According to r²SCAN, the F_O defect in amorphous InGaZnO₄ (at an O site originally bonded to Ga at 1.85 Å, Zn at 2.05 Å, In at 2.16 Å, In at 2.55 Å) (remark: a learned potential made the glass; not checked against measurements; one site in one model) has an O vacancy filling energy relative to ½F₂ (q = 0 empty, q = +1 filled, EF at the CBM, negative if exothermic) of -5.07 eV and an O vacancy filling energy relative to ½F₂ (q = +2 empty, q = +1 filled, EF at the CBM, negative if exothermic) of -4.58 eV.